Computed values

ZnRhSc₂ [P4/mmm, No. 123] by HSE06 (remark: doubtful: it includes the strain energy of another functional's geometry) -> formation enthalpy -0.82 eV per atom
Cd4SSe3 [P-4m2] by PBEsol -> formation enthalpy -0.57 eV per atom
ordered ZrS₀.₄Se₁.₂Te₀.₄ [P3m1, No. 156] by PET-OMat-S (machine-learned potential) (remark: doubtful: it includes the strain energy of another functional's geometry) -> formation enthalpy -1.29 eV per atom
ordered Ga₀.₄Al₀.₆P₀.₆As₀.₄ [R3m, No. 160] by r2SCAN+rVV10 -> formation enthalpy -0.59 eV per atom
Al₈YSc₃ [P3m1, No. 156] by AM05 (remark: doubtful: it includes the strain energy of another functional's geometry) -> formation enthalpy -0.49 eV per atom
ordered SnSe₀.₅Te₀.₅ [R3̄m, No. 166] by HSE06 -> formation enthalpy -0.33 eV per atom
ordered Cs₀.₅Rb₀.₅CaBi [P4mm, No. 99] by LDA -> formation enthalpy -0.86 eV per atom
ordered AlTa₀.₅Nb₀.₅S₄ [Immm, No. 71] by HSE06 -> formation enthalpy -0.95 eV per atom
SnAg₃F₇ [Cm, No. 8] by PBEsol -> formation enthalpy -1.60 eV per atom
GaRu₂YSi [I4mm, No. 107] by r2SCAN -> formation enthalpy -0.73 eV per atom
AlInS₃ [Cmc2₁, No. 36] by r2SCAN (remark: doubtful: it includes the strain energy of another functional's geometry) -> formation enthalpy -1.03 eV per atom
CuBaO₄ [P1̄, No. 2] by MS0 -> formation enthalpy -1.31 eV per atom
InZnAgHf [P4mm, No. 99] by PBEsol -> formation enthalpy -0.15 eV per atom
Tl₃La₃S₃Te₂Se [Cm, No. 8] by HSE06 -> formation enthalpy -1.55 eV per atom
CuLa₂Si [Pmm2, No. 25] by HSE06 (remark: doubtful: it includes the strain energy of another functional's geometry) -> formation enthalpy -0.39 eV per atom
SbInTe₂ [R3̄m, No. 166] by BEEF-vdW -> formation enthalpy -0.19 eV per atom
Ru4AlGa3 [Im-3m] by LDA -> formation enthalpy -0.39 eV per atom
CoAu₂Ba₂O₂Se₂ [I4/mmm, No. 139] by r2SCAN (remark: doubtful) -> formation enthalpy -1.34 eV per atom
Ta2NbSn3Se6 [P-62m] by r2SCAN -> formation enthalpy -0.70 eV per atom
RhMgTlI₆ [P312, No. 149] by PET-MAD-S 1.6 (machine-learned potential) -> formation enthalpy -0.84 eV per atom
Al₅InAs₄P₂ [P3m1, No. 156] by PBEsol -> formation enthalpy -0.42 eV per atom
KScTe₂ [P3̄m1, No. 164] by LDA -> formation enthalpy -1.27 eV per atom
InNa₂KCl₆ [R3̄, No. 148] by r2SCAN -> formation enthalpy -1.84 eV per atom
Sn₃TaS₄Se₄ [P3m1, No. 156] by rVV10 -> formation enthalpy -0.52 eV per atom